{"compound": "Bi3SbSeTe5", "space_group": "Cm, #8", "system": "atomically thin sheet, 3 layers thick", "method": "optB88-vdW", "remark": "doubtful", "IP [eV]": 4.75}
{"compound": "MoReS2Te2", "space_group": "Imm2, #44", "system": "Cl-on-S substitution (ClS) (next to 2 Mo and 1 Re), sublattice concentration 1/8", "method": "vdW-DF2", "remark": "doubtful: it includes the strain energy of another functional's geometry", "ΔE_sub [eV]": 0.57}
{"compound": "(10-10) ordered Sc0.5In0.5N surface", "space_group": "R-3m, #166", "system": "3.8 Å thin film", "method": "GGA-PBEsol", "average nearest-neighbor distance ⟨d_NN⟩ [Å]": 2.126, "film thickness measured between the outermost atomic centers [Å]": 2.382, "shortest interatomic contact [Å]": 2.056}
{"compound": "Cd12S9TeSe2", "space_group": "P31m, #157", "method": "r²SCAN", "volume [Å3/atom]": 26.7}
{"compound": "Hf4Zr2C5N", "space_group": "Pm", "method": "PET-OMat-S (machine-learned potential)", "v_t (polycrystal) [km/s]": 3.990, "Debye temperature from elastic constants [K]": 564.4}
{"compound": "Na2LiSbO4", "space_group": "P-6m2, #187", "system": "(0001) biaxial strain ε_∥ = -1%, ordered-cell indexing", "method": "GGA-PBEsol", "length of lattice vector a [Å]": 3.566, "c [Å]": 9.310}
{"compound": "(11-20) PbCdSSe surface", "space_group": "P3m1, #156", "system": "6.1 Å thin film", "method": "GGA-PBE", "IP [eV]": 4.90}
{"compound": "Bi3Se4", "system": "sheet", "method": "LDA", "length of lattice vector a [Å]": 4.235, "out-of-plane distance between the outermost atoms [Å]": 9.905}